Simulation summary

With RPBE ΔSCF on r2SCAN+rVV10 geometries, we obtain for an O atom (bonded to C; O-C 1.18 Å; one of 4 alike) of intact adsorbed dicobalt hexacarbonyl tert-butylacetylene on clean (111) surface of iridium (at a coverage of 0.63/nm²) (remark: its lab check passed, but had no case like this; partly dissociated, with a bond stretched by over 18%; at best metastable, as a reacted form is lower) an O 1s binding energy (referenced to the Fermi level, calibrated to one measured line) of 530.93 eV.